tetragonal Ba4LaO5 [#79] | linear response in r2SCAN | electron-phonon coupling λ in r2SCAN, with any correction for spin-orbit coupling: 0.33
AlTi4N3 MAX phase | linear response in r2SCAN | electron-phonon coupling λ in r2SCAN, with any correction for spin-orbit coupling: 0.12